Simulation summary

[ωB97X-D3(BJ)] gaseous BCl2I, name: dichloroiodoborane: zero point energy (ZPE) = 0.188 eV
[ωB97X-D3(BJ)] gaseous InMe(NMe3)⁺, doublet, cation of: methyl(trimethylamine)indium: zero point energy (ZPE) = 4.315 eV
[ωB97X-D3(BJ)] gaseous TiI3, name: titanium triiodide: zero point energy (ZPE) = 0.065 eV
[ωB97X-D3(BJ)] gaseous ZnBr⁺, singlet, cation of: zinc monobromide: zero point energy (ZPE) = 0.022 eV, harm. freq. = 352 cm-1
[ωB97X-D3(BJ)] gaseous GeF(NH2)2, name: diamidofluorogermanium: zero point energy (ZPE) = 1.463 eV, lowest normal-mode frequency (harmonic) = 149 cm-1, maximum harmonic vibrational wavenumber = 3670 cm-1
[ωB97X-D3(BJ)] gaseous Si(SiH3)Cl3, name: trichloro(silyl)silane: zero point energy (ZPE) = 0.849 eV, lowest normal-mode frequency (harmonic) = 100 cm-1, maximum harmonic vibrational wavenumber = 2272 cm-1
[ωB97X-D3(BJ)] gaseous ZnMe(NiPr2)⁻, doublet, anion of: (diisopropylamido)(methyl)zinc (remark: the ion is at best metastable): zero point energy (ZPE) = 6.212 eV
[ωB97X-D3(BJ)] gaseous Co(MeCp)(CO)2⁺, doublet, cation of: dicarbonyl(methylcyclopentadienyl)cobalt: zero point energy (ZPE) = 3.548 eV
[ωB97X-D3(BJ)] gaseous WOF4(AsH3), name: (arsine)tetrafluorooxotungsten: zero point energy (ZPE) = 1.026 eV
[ωB97X-D3(BJ)] gaseous BeI2⁺, doublet, cation of: beryllium diiodide: zero point energy (ZPE) = 0.069 eV
[ωB97X-D3(BJ)] gaseous GaEtCl2⁻, doublet, anion of: dichloro(ethyl)gallium: zero point energy (ZPE) = 1.817 eV
[ωB97X-D3(BJ)] gaseous Si(SiCl3)Cl2, name: dichloro(trichlorosilyl)silicon: zero point energy (ZPE) = 0.282 eV, lowest normal-mode frequency (harmonic) = 25 cm-1, maximum harmonic vibrational wavenumber = 624 cm-1
[ωB97X-D3(BJ)] gaseous BMe(NH2)2, name: diamino(methyl)borane: zero point energy (ZPE) = 2.587 eV
[ωB97X-D3(BJ)] gaseous Ga(NEtMe)3, name: tris(ethylmethylamido)gallium: zero point energy (ZPE) = 9.077 eV
[ωB97X-D3(BJ)] gaseous TiMe2⁻, doublet, anion of: dimethyltitanium: zero point energy (ZPE) = 1.784 eV
[ωB97X-D3(BJ)] gaseous TiFCl⁺, doublet, cation of: chlorofluorotitanium: zero point energy (ZPE) = 0.092 eV
[ωB97X-D3(BJ)] gaseous Mg(OAc)2⁺, doublet, rearranged, cation of: bis(acetato)magnesium: zero point energy (ZPE) = 2.768 eV
[ωB97X-D3(BJ)] gaseous GeFBr⁻, doublet, anion of: bromofluorogermylene: zero point energy (ZPE) = 0.057 eV
[ωB97X-D3(BJ)] gaseous GeCl2I⁺, singlet, cation of: dichloroiodogermyl radical: zero point energy (ZPE) = 0.107 eV
[ωB97X-D3(BJ)] gaseous LuF2⁻, singlet, anion of: lutetium difluoride: zero point energy (ZPE) = 0.069 eV
[ωB97X-D3(BJ)] gaseous ScHCl2, name: dichlorohydridoscandium: zero point energy (ZPE) = 0.202 eV
[ωB97X-D3(BJ)] gaseous P(NH2)3⁺, doublet, cation of: triaminophosphine: zero point energy (ZPE) = 2.201 eV
[ωB97X-D3(BJ)] gaseous TiF3, name: titanium trifluoride: zero point energy (ZPE) = 0.164 eV
[ωB97X-D3(BJ)] gaseous SiMeF3, name: trifluoro(methyl)silane: zero point energy (ZPE) = 1.267 eV, lowest normal-mode frequency (harmonic) = 154 cm-1, maximum harmonic vibrational wavenumber = 3162 cm-1
[ωB97X-D3(BJ)] gaseous HfCl(NMe2)3⁺, doublet, cation of: chlorotris(dimethylamido)hafnium: zero point energy (ZPE) = 6.703 eV
[ωB97X-D3(BJ)] gaseous PH2(NHtBu), name: (tert-butylamino)phosphine: zero point energy (ZPE) = 4.300 eV
[ωB97X-D3(BJ)] gaseous GeClI, name: chloroiodogermylene: zero point energy (ZPE) = 0.049 eV
[ωB97X-D3(BJ)] gaseous Ir(cod)⁺, singlet, cation of: (1,5-cyclooctadiene)iridium: zero point energy (ZPE) = 5.039 eV
[ωB97X-D3(BJ)] gaseous FeF(CO)4⁺, quintet, cation of: tetracarbonylfluoroiron (remark: a ground state's spin is unsure): zero point energy (ZPE) = 0.823 eV
[ωB97X-D3(BJ)] gaseous S(O)H2⁻, doublet, in loosely held pieces, anion of: dihydridooxosulfur: zero point energy (ZPE) = 0.464 eV
[ωB97X-D3(BJ)] gaseous FeI2(CO), name: carbonyldiiodoiron: zero point energy (ZPE) = 0.230 eV, lowest normal-mode frequency (harmonic) = 34 cm-1, maximum harmonic vibrational wavenumber = 2280 cm-1
[ωB97X-D3(BJ)] gaseous Ru(OAc), name: (acetato)ruthenium: zero point energy (ZPE) = 1.386 eV, lowest normal-mode frequency (harmonic) = 47 cm-1, maximum harmonic vibrational wavenumber = 3188 cm-1